Calculated properties

1. ZrC in Fm-3m, Au migration by the vacancy mechanism, on Zr's site, paired with a vacancy of Zr: DFT-r2SCAN (remark: this method missed its lab check; an upper bound; a lower path may be missing) activation energy of diffusion at a fixed vacancy concentration 2.23 eV
2. amorphous oxide with a metal composition of In:Ga:Zn = 4:1:1, Zn atom (bonded to 3 O; to 4 O without the defect; 2.43 Å from the defect) at interstitial H (charge -1; as a hydroxyl; nearest metals Zn at 2.4 Å, In at 2.5 Å, Zn at 2.7 Å, In at 2.8 Å and In at 3.0 Å): LAK on r2SCAN geometries (remark: such values missed their lab check; a learned potential made the glass; it may ionize in a larger cell; metals trap two of the electrons, and in HSE06 such forms are almost never as stable as charge +1) quadrupole coupling C_Q of ⁶⁷Zn 18.7 MHz
3. In2O3 in the amorphous phase, O atom (bonded to 3 In; 2.96 Å from the defect) at two interstitial H from a split H2 (charge 0; as one H on metal and a hydroxyl; the metals nearest to either H are In at 1.9 Å, In at 2.1 Å, In at 2.6 Å, In at 2.6 Å and In at 3.1 Å): HSE06 on r2SCAN geometries (remark: such values missed their lab check; a learned potential made the glass; includes a lasting rearrangement of the glass; the sign means little, as η is near 1) quadrupole coupling C_Q of ¹⁷O -5.07 MHz
4. C_Si defect near the SiO2/4H-SiC interface, polar-face model 3, 1.6 Å deep in 4H-SiC from interface 2, SiO2 on the (000-1) C face, 4-fold C-coordinated site: DFT-HSE06 (remark: one site in one model; a metastable level; this method missed its lab check) transition level above valence band of 4H-SiC (+2/+1) 0.15 eV, transition level below conduction band of 4H-SiC (+2/+1) 2.99 eV, transition level above valence band of amorphous SiO2 (+2/+1) 2.81 eV, transition level below conduction band of amorphous SiO2 (+2/+1) 4.67 eV, transition level above valence band of 4H-SiC (+1/0) 0.14 eV, transition level below conduction band of 4H-SiC (+1/0) 2.99 eV
5. HfO2 (polar orthorhombic Pca2₁) doped with In on 6.25% of the cation sublattice and charge-balanced by vacancies on 1.56% of O sites, coherent with the (001) plane of the polar phase at -2% biaxial strain, in its own most stable orientation, one SQS supercell (Hf30In2O63): DFT (LDA) (remark: not checked against measurements) shortest edge of the pseudocubic cell 4.888 Å, middle edge of the pseudocubic cell 5.080 Å, longest edge of the pseudocubic cell 5.207 Å
6. amorphous oxide with a metal composition of In:Ga:Zn = 3:2:1, O atom (of a hydroxyl; neighbours Ga at 1.87 Å (which has 4 O), In at 2.07 Å (6 O); H at 1.019 Å; 1.02 Å from the defect) at interstitial H (charge +1; as a hydroxyl; nearest metals Ga at 2.4 Å, In at 2.6 Å, In at 2.9 Å, In at 2.9 Å and In at 3.1 Å): r2SCAN with a full core hole (remark: such values missed their lab check; a learned potential made the glass; includes a lasting rearrangement of the glass) shift of the onset of the O K-edge absorption (relative to the same atom without the defect) 1.61 eV, shift of the centroid of the O K-edge absorption (relative to the same atom without the defect) 1.55 eV
7. wurtzite GaN, S_N–V_Ga complex, lowest-energy structure taken separately for each charge: DFT-HSE06 (remark: not checked against measurements) change in formation energy at a hydrostatic volume change of -1.5% (charge 0) 169 meV, change in formation energy at a hydrostatic volume change of +1.5% (charge 0) -181 meV, change in formation energy at -2% biaxial strain in the (001) plane (charge 0) 285 meV, change in formation energy at +2% biaxial strain in the (001) plane (charge 0) -380 meV, change in formation energy at -1% strain under uniaxial stress along [100] in the most favourable orientation (charge 0) 22 meV, change in formation energy at +1% strain under uniaxial stress along [100] in the most favourable orientation (charge 0) -78 meV
8. gaseous Si(OH)2, name: dihydroxosilicon: binary-encounter-Bethe (BEB) theory on G0W0 levels//ωB97X-D3(BJ) (remark: not checked against measurements) total electron-impact ionization cross section at 70 eV 7.05 Å², total electron-impact ionization cross section at 100 eV 6.97 Å², total electron-impact ionization cross section at 200 eV 5.70 Å², total electron-impact ionization cross section at 500 eV 3.43 Å², total electron-impact ionization cross section at 1000 eV 2.10 Å²
9. amorphous oxide with a metal composition of In:Ga:Zn = 1:4:1, Zn atom (bonded to 5 O at 1.94 to 2.37 Å), sample 8, generated by quenching, no defect introduced: r2SCAN with semicore states (remark: such values missed their lab check; a learned potential made the glass; the sign means little, as η is near 1) quadrupole coupling C_Q of ⁶⁷Zn -20.9 MHz
10. hydroxylated α-Al2O3(0001) (15.3 bridging OH nm⁻²), reaction O-H* + InMe2(dmp) → O-InMe(dmp)* + CH4 (first ligand exchange; dmp = 3-dimethylaminopropyl), lateral cell size 1.37 nm²: transition-state theory on rev-vdW-DF2//r2SCAN+rVV10 (remark: r2SCAN+rVV10 missed its lab check on barriers) log10 of the rate constant of crossing the barrier in s⁻¹ (from the adsorbed state, 100 °C) 0.7, log10 of the rate constant of crossing the barrier in s⁻¹ (from the adsorbed state, 200 °C) 3.2, log10 of the rate constant of crossing the barrier in s⁻¹ (from the adsorbed state, 300 °C) 4.8, log10 of the rate constant of crossing the barrier in s⁻¹ (from the adsorbed state, 400 °C) 6.0
11. HCOOH* decomposition to CHOH* + O* over Rh(111) in the presence of coadsorbed ethylcyclopentadienyl (EtCp) at 1.9 nm⁻², lateral cell area: 1.57 nm²: optB88-vdW//rev-vdW-DF2 (remark: the same calculation in rev-vdW-DF2 missed its lab check on clean surfaces' barriers) activation barrier from the adsorbed reactant 0.88 eV, reverse activation barrier from the separately adsorbed products 0.61 eV
12. SiC in P63mc, #186, Al_Si at the Si core of the basal-plane 90° Shockley partial dislocation, 4H polytype, Burgers vector 1/3⟨1-100⟩, line along ⟨11-20⟩, glide plane (0001), core structure: glide set, with the single-period reconstruction, one defect per 12.3 Å of line: dielectric-dependent r2SCAN hybrid on r2SCAN geometries (remark: the same calculation in r2SCAN missed its lab check in Si) binding energy to the dislocation (positive if they attract, charge -1) 0.47 eV
13. H2 adsorbed on Ru(0001) precovered with 1.9 hfac per nm², 1.59 nm² cell, hfac: hexafluoroacetylacetonate: RPBE//rev-vdW-DF2 (remark: the same calculation in rev-vdW-DF2 missed its lab check on clean surfaces) adsorption energy (negative if bound) -0.24 eV
14. diamond-cubic Ge in Fd-3m, #227, S_Ge–F_i complex, experimental lattice constants, q = +1: DFT-r2SCAN (remark: such values missed their lab check; one k-point can split like atoms by about 0.3 eV) initial-state Ge 2p binding-energy shift from the perfect crystal (one atom 0.6 Å from the defect's centre) 0.54 eV, initial-state Ge 2p binding-energy shift from the perfect crystal (mean over 3 atoms 2.6 Å from the defect's centre) 0.08 eV, initial-state Ge 2p binding-energy shift from the perfect crystal (mean over 3 atoms 4.0 Å from the defect's centre) 0.98 eV, initial-state Ge 2p binding-energy shift from the perfect crystal (mean over 3 atoms 4.1 Å from the defect's centre) 0.07 eV, initial-state Ge 2p binding-energy shift from the perfect crystal (mean over 4 atoms 4.6 Å from the defect's centre) 0.30 eV, initial-state Ge 2p binding-energy shift from the perfect crystal (mean over 3 atoms 4.8 Å from the defect's centre) 0.03 eV
15. amorphous HfO2 with a surface fluorine density of 6.7 nm⁻², O atom (bonded to C; one of 5 alike) of intact adsorbed Mo(CO)6, at a coverage of 0.84/nm²: PBEsol ΔSCF on r2SCAN+rVV10 geometries (remark: not checked against measurements; one small patch, and a learned potential made the glass; the surface is metastable, as it has a lower form) core-level O 1s binding-energy shift (relative to O bonded to C in gaseous hexacarbonylmolybdenum) -0.03 eV
16. Na-doped monoclinic Hf0.5Zr0.5O2 (P21/c) with Na on 6.25% of cation sites and charge-compensating vacancies on 4.69% of O sites, cell and ions relaxed to zero stress, single Hf15Zr15Na2O61 SQS cell: r2SCAN+rVV10 effective coordination number of Na 5.2, mean bond length of Na 2.263 Å, effective coordination number of Hf 6.5, mean bond length of Hf 2.118 Å, effective coordination number of Zr 6.4, mean bond length of Zr 2.129 Å
17. gaseous C2H3F, name: fluoroethylene: binary-encounter-Bethe (BEB) theory on G0W0 levels//ωB97X-D3(BJ) (remark: not checked against measurements) electron energy at the peak of the ionization cross section 88 eV
18. O diffusion along the Σ7 (321)[-111] symmetric tilt grain boundary in bcc Mo: DFT-r2SCAN (remark: this method missed its lab check; the path in the bulk is nearly flat, and its top is unsure) activation energy in the easiest direction minus the bulk's 0.44 eV, activation energy in the easiest direction minus the bulk's, plus the segregation energy -1.97 eV
19. single Nb atom adsorbed at an A-type, square-microfaceted step of Al(111): r2SCAN+rVV10 (remark: the adatom is metastable, as it's lower once it enters or rearranges the surface; functionals disagree on its spin) energy at the step's foot relative to the terrace -1.494 eV
20. RuO2 in P42/mnm, rutile-type structure, in shear on (010) along [001], other stresses relaxed: DFT-r2SCAN (remark: run without spin, though a magnetic state lies lower at the highest stress; past the peak, where the crystal may have given way; past the first instability in r2SCAN) distance between the Ru-O neighbours that the load stretches most (at 27.6% shear strain) 2.099 Å
21. gas-phase insertion Pt(CH3)3Cp + SiF2 → Pt(SiF2CH3)(CH3)2Cp: r2SCAN-D4//ωB97X-D3(BJ) (remark: the same calculation in ωB97M-V missed its lab check on transition metals' reaction enthalpies) reaction enthalpy at 298 K -304.4 kJ/mol
22. IrSi in Pnma, #62, interstitial Ar (Ar_i) diffusion, pathway passes through substitutional Ar on the Si site, with the Si atom kicked out: DFT-r2SCAN (remark: not checked against measurements; the small cell strains the interstitial, raising its energy; the small cell strains the saddle, raising its energy; a lower path may have been missed) migration barrier for diffusion in three dimensions (without zero-point energy) 3.29 eV, migration barrier for diffusion in three dimensions (with zero-point energy) 3.28 eV
23. rutile GeO2, Cr_Ge defect, charge -1, spin 3/2, about D2h symmetry, nucleus: Cr with 6 O at 1.94 to 1.97 Å, part of the defect and with the most spin: DFT-HSE06 (remark: transition-metal guests' couplings missed their lab check; the orbital term is left out, and may be large) principal ⁵³Cr hyperfine value (smallest in size) 28.6 MHz, principal ⁵³Cr hyperfine value (middle in size) 29.8 MHz, principal ⁵³Cr hyperfine value (largest in size) 32.2 MHz, core-polarization part of the isotropic ⁵³Cr hyperfine coupling 54.7 MHz
24. amorphous oxide with a metal composition of In:Ga:Zn = 10:1:1, O atom (bonded to 4 In; 2.96 Å from the defect) at interstitial H (charge +1; as a hydroxyl; nearest metals Zn at 2.5 Å, In at 2.8 Å, In at 2.9 Å, In at 2.9 Å and In at 3.0 Å): LAK on r2SCAN geometries (remark: such values missed their lab check; a learned potential made the glass) quadrupole coupling C_Q of ¹⁷O -2.36 MHz
25. 2×1-reconstructed Si(100) slab with both atoms of every dimer singly H-terminated, Ni atom (in C5H5Ni; bonded to 5 C, and to 3 Si of the surface) of the adsorbed product of the step Si-H* + NiCp2 → Si-Ni(C5H5)* + CpH, at a coverage of 0.85/nm²: r2SCAN+rVV10 (remark: the product may have lower forms) shortest bond length Ni-C 2.08 Å, longest bond length Ni-C 2.16 Å, shortest bond length Ni-Si (to the surface) 2.25 Å, longest bond length Ni-Si (to the surface) 2.34 Å, height above the adsorbate-free surface's top heavy atom 1.0 Å
26. cuprite (Cu2O), Ir_Cu defect: r2SCAN with HSE06 band edges (remark: such peaks were too low in GaN) emission peak if radiative (electron capture at charge +1) 1.08 eV
27. reaction AlH3(N(CH3)3)* → AlH2(N(CH3)3)* + H* on Al-terminated Al3Ti(110) precovered with 3.6 N(CH3)2 per nm², lateral cell area: 1.4 nm²: harmonic transition-state theory on rev-vdW-DF2 (remark: this method missed its lab check on clean surfaces' barriers; the layer rearranges into a higher form than its reference, and a lower one may exist; any barrier to entering the layer is left out; may be too fast, as any rise to the separated fragments isn't counted) log10 of the reaction probability per collision from the gas (300 °C, if the layer doesn't block it) -3.0
28. reaction (CH3)2NNH2* → N(CH3)2* + NH2* on Ir(111) precovered with 2.5 Me-amd per nm², 1.61 nm² cell, Me-amd: N,N'-dimethylacetamidinate: RPBE//rev-vdW-DF2 (remark: the reactant is unbound in this method, so this means little) activation barrier from the adsorbed reactant 0.50 eV
29. aqueous-phase Si–O bond scission in the SiO2 model cluster SiF3-OSi(OH)3 by H2O with the assistance of F⁻, explicit solvation by 3 further H2O, 1 mol dm⁻³ etchant, by an associative mechanism: ωB97M-V/SMD//B3LYP-D4 (remark: this method missed its lab check) electronic energy of the third intermediate relative to the separated reactants (adduct) -72.0 kJ/mol, electronic energy of the fourth transition state relative to the separated reactants (Si-O breaks) -70.0 kJ/mol
30. zinc-blende GaP, Cd_Ga–O_P complex, defect charge 0, point group C3v: RPBE at r2SCAN's lattice mean distance from O to 3 Ga neighbours (for the defect's O, 64-site cell, one k-point) 2.089 Å
31. H at a regular Si–Si bond near the interface of SiO2 on Si0.75Ge0.25(001) held at the Si lattice constant by strain, 1.6 Å deep in Si0.75Ge0.25, measured from interface 1: HISS (remark: one site in one model; not checked against measurements) binding energy (positive if bound) relative to a free H atom (charge +1 before and after) 2.73 eV, binding energy (positive if bound) relative to a free H atom (Fermi level at the VBM of Si0.75Ge0.25) 1.71 eV, binding energy (positive if bound) relative to a free H atom (Fermi level at mid-gap of Si0.75Ge0.25) 1.12 eV
32. a-In-Zn-O (cation ratio In:Zn = 5:1), Zn atom (bonded to 4 O; 2.93 Å from the defect) at interstitial H (charge -1; as H on metal; nearest metals In at 1.8 Å, Zn at 1.9 Å, In at 2.8 Å, Zn at 2.9 Å and In at 2.9 Å): HSE06 on r2SCAN geometries (remark: such values missed their lab check; a learned potential made the glass; usually not the lowest form at this charge; the sign means little, as η is near 1) quadrupole coupling C_Q of ⁶⁷Zn -23.3 MHz